r2SCAN+rVV10 gives Ga(CO3)F (space group Pna21) a volume of 12.2 Å^3/atom. r2SCAN+rVV10 gives NbV2Se2 (space group I4/mmm) a volume of 17.7 Å^3/atom. r2SCAN+U predicts that GaIn7Fe6O21 (space group Pm) has a volume of 11.8 Å^3/atom. r2SCAN gives Ga2Be3Co4 (space group P4/mmm) a volume of 10.3 Å^3/atom.